2H-MoS2 in P63/mmc, O on S's site next to P on S's site, 2H polytype, at the measured lattice, charge -1, C3v symmetry | DFT (PBEsol) | mean separation of the defect's oxygen atom from 3 neighbouring molybdenum atoms 2.058 Å | mean separation of the defect's phosphorus atom from 3 neighbouring molybdenum atoms 2.445 Å